Simulation summary

Calculations on an O atom (in C3H6O; bonded to C, and to Si of the surface) of reacted acetone (turned into C4H9O (with CH3 from the slab, on Si)) on CH$_{3}$-terminated amorphous SiO$_{2}$ (4.1 Si-CH$_{3}$ nm⁻²) (θ = 0.69 nm⁻²) with r2SCAN ΔSCF on r2SCAN+rVV10 geometries (remark: its lab check passed, but had no case like this; one small patch, and a learned potential made the glass; other products may be lower) yield an O 1s core-level binding energy (CLBE, from the surface's pre-adsorption vacuum level, aligned to one measured peak) of 537.00 eV, an O 1s CLS relative to the substrate component of -0.34 eV, an initial-state O 1s chemical shift referenced to the substrate signal of -0.28 eV and a final-state component of the O 1s CLS (referenced to the substrate line) of -0.06 eV.